First-principles data

According to r2SCAN, Sr on La's site next to Sr on La's site in rhombohedral LaAlO3 (R-3c) has a (2-/0) defect level above the top of the valence band of -0.43 eV.
At the r²SCAN+rVV10 with HSE06 band edges level, a cubic PbF₂ (110)/antiferroelectric PbZrO₃ (100) stack shows a band offset CBM(film) − CBM(substrate) of 0.26 eV.
At the r²SCAN+rVV10 level, the 193Ir Mössbauer spectrum of IrTe6I3 (R-3c) shows an iridium quadrupole splitting Δ of -0.16 mm/s, a V_zz at the Ir nucleus of -1.04 ×10²¹ V/m² and an Ir-site field-gradient asymmetry parameter of 0.00.
At the r2SCAN level, Fe₃VSe₄ (P4̄, No. 81) shows a Curie-Weiss temperature θ_CW of 27 K.
According to r²SCAN+SOC, Mn₃P₄ (C2/m, No. 12) has a magnetic anisotropy constant K of 0.37 MJ/m³ and a magnetocrystalline anisotropy energy of 0.073 meV per magnetic atom.
According to HSE06, Rb3Ce3MgSe8 (R-3m) has a largest unsigned sphere-projected magnetic moment among cerium sites of 1.00 μ_B.
According to r²SCAN+rVV10 with HSE06 band edges, a tetragonal BaSe₃ (101)/monoclinic Bi₂Se₃O₁₀ (100) stack (remark: this method missed its lab check) has a band offset CBM(film) − CBM(substrate) of 1.23 eV.
At the r2SCAN level, Ca₂Pd₂Hg (Immm, No. 71) shows a V_zz at the Hg nucleus of 36.8 ×10²¹ V/m², a Hg-site field-gradient asymmetry parameter of 0.56, an absolute value of the nuclear quadrupole coupling constant of mercury of 345 MHz and a frequency of the uppermost Hg NQR line of 181 MHz.
According to r²SCAN with HSE06 band edges, niobium incorporated on the zirconium sublattice (Nb_Zr) in wurtsalt ZnZrN₂ (in equilibrium with the phases into which the crystal would decompose) (remark: further charges may be stable) has a formation energy with the Fermi level at midgap of 0.42 eV.
At the r²SCAN+SOC level, BaBi₂O₅ (Cmcm, No. 63) (remark: The undoped crystal's own electrons and holes change the coefficient by 10 μV/K or more up to 10²⁰ per cm³ at 300 K, up to 10²¹ at 600 K and up to 10²¹ at 900 K, and the second set's often at heavier doping and lower temperature too. Those values, of which some even have their sign reversed, hang on the overlap, and on giving electrons and holes the same relaxation time. r2SCAN can close a real gap. HSE06 gives these bands no gap) shows an intrinsic S_cc(900 K) of -19 μV/K.
At the r²SCAN+SOC level, Na₃FeIn₂O₆ (C2/m, No. 12) shows a magnetic anisotropy constant K of 0.031 MJ/m³ and a magnetocrystalline anisotropy energy of 0.028 meV per magnetic atom.
According to r²SCAN with HSE06 band edges, lanthanum incorporated on the barium sublattice (La_Ba) in BaGa₄O₇ (Pmn2₁, No. 31) (in the growth that favours it most) has a formation energy with the Fermi level at midgap of -0.34 eV.
At the r2SCAN level, Ni₈N (Fm3̄m, No. 225) shows a CIELAB a* of 2.
At the r²SCAN+rVV10 shifted to the HSE06 gap level, Rb8I3Br4 (C2/m) shows a n_∞ of 1.94, an electronic dielectric constant of 3.77, a refractive index at a wavelength of 589 nm of 1.41, a long-wavelength Δn of 0.080, a birefringence at 589 nm of 0.197 and a direct absorption edge (α = 1 μm⁻¹) of 0.74 eV.
According to r2SCAN, Li₂ScIrO₆ (P2₁/c, No. 14) has a DOS at E_F with SOC of 0.25 per eV per atom.
At the r²SCAN+U level, K₄Cu₃PdF₁₂ (P4₂/mmc, No. 131) shows a potassium 3p occupation number per atom of 6.0, an occupied K 3p band centre relative to the VBM of -12.24 eV, a copper 3d occupation number per atom of 9.1, an occupied Cu 3d band centre relative to the VBM of -4.01 eV, a palladium 4d occupation number per atom of 8.3 and an occupied Pd 4d band centre relative to the VBM of -2.51 eV.
According to r²SCAN+SOC, MnNbS₄ (P2/m, No. 10) has a magnetic anisotropy constant K of 0.0064 MJ/m³ and a magnetocrystalline anisotropy energy of 0.0048 meV per magnetic atom.
At the G0W0 from HSE06 level, K₂CuIn₃Se₆ (C2/c, No. 15) (on the r2SCAN+rVV10 structure) shows a calculated E_g^dir of 2.41 eV.
At the r2SCAN level, MgIr2Al2 (P4/mbm) shows a V_zz at the Ir nucleus of -33.0 ×10²¹ V/m² and an Ir-site field-gradient asymmetry parameter of 0.17.
At the r2SCAN level, AgAu (Pmma, No. 51) shows a V_zz at the Au nucleus of -5.00 ×10²¹ V/m², an Au-site field-gradient asymmetry parameter of 0.25, an absolute value of the nuclear quadrupole coupling constant of gold of 66.2 MHz and a frequency of the uppermost Au NQR line of 33.4 MHz.
According to r2SCAN, BaMg₂Au (Cmcm, No. 63) has a V_zz at the Au nucleus of 26.8 ×10²¹ V/m², an Au-site field-gradient asymmetry parameter of 0.64, an absolute value of the nuclear quadrupole coupling constant of gold of 355 MHz and a frequency of the uppermost Au NQR line of 189 MHz.
According to r2SCAN, SrIrAl₄ (Cmcm, No. 63) has an absolute value of the nuclear quadrupole coupling constant of iridium of 136 MHz and a frequency of the uppermost Ir NQR line of 75.1 MHz.
At the r²SCAN+U+rVV10 level, C₁₀H₁₆Eu₂Mo₄N₂O₂₂ (P1, No. 1) shows a crystallographic density D_x of 3.49 g/cc.
According to HSE06, Cu₃Co₄ZrO₁₂ (Im3̄, No. 204) has a largest unsigned sphere-projected magnetic moment among copper sites of 0.71 μ_B.
According to r2SCAN, IrPSe (Pbca, No. 61) has a V_zz at the Ir nucleus of 5.52 ×10²¹ V/m², an Ir-site field-gradient asymmetry parameter of 0.65, an absolute value of the nuclear quadrupole coupling constant of iridium of 109 MHz and a frequency of the uppermost Ir NQR line of 58.2 MHz.
According to r²SCAN+U, CuMgAuO4 (Imma) has a V_zz at the Au nucleus of -12.0 ×10²¹ V/m², an Au-site field-gradient asymmetry parameter of 0.14, an absolute value of the nuclear quadrupole coupling constant of gold of 158 MHz and a frequency of the uppermost Au NQR line of 79.3 MHz.
At the r²SCAN+U level, quadruple perovskite CaCu3Mn4O12 (Im-3) (at 300 K) shows a median MFP of heat-carrying phonons of 79 nm, a median speed of heat-carrying phonons of 4.4 km s⁻¹ and a median lifetime of heat-carrying phonons of 17 ps.
At the r2SCAN level, Y₄Rh₃Au (P4/mmm, No. 123) shows a stiffness matrix element C66 of 12.3 GPa.
According to r2SCAN, BaIrGa₄ (Pmma, No. 51) has a V_zz at the Ir nucleus of 5.03 ×10²¹ V/m² and an Ir-site field-gradient asymmetry parameter of 0.34.
According to r²SCAN+U, olivine LiFePO₄ (at 300 K) has an ω at 90% κ_ph accumulation of 221 cm^-1.
At the r²SCAN+rVV10 level, Ca₆NiAs₂ (P6̄2m, No. 189) shows an enthalpy of formation of -0.72 eV/atom.
At the r2SCAN level, Ag6AuZn (Amm2) shows a V_zz at the Au nucleus of 2.99 ×10²¹ V/m², an Au-site field-gradient asymmetry parameter of 0.01, an absolute value of the nuclear quadrupole coupling constant of gold of 39.5 MHz and a frequency of the uppermost Au NQR line of 19.8 MHz.